Computed values

Q: What does r2SCAN meta-GGA give for Ca$_6$HfSe$_5$S$_3$ (Fmm2)?
A: The ρ is 3.852 g/cc, the average distance from each atom to its closest neighbor is 2.768 Å, the lattice constant a is 11.54 Å, the b-axis length is 11.70 Å, the unit cell dimension c is 11.63 Å and the average bond length from S to its 5 closest atoms is 2.839 Å.

Task: estimate the HSEsol result for Hf3B2Bi (P63/mmc) (remark: doubtful).
Answer: electronic density of states near the Fermi level (within about 0.4 eV) 0.304 states/eV per atom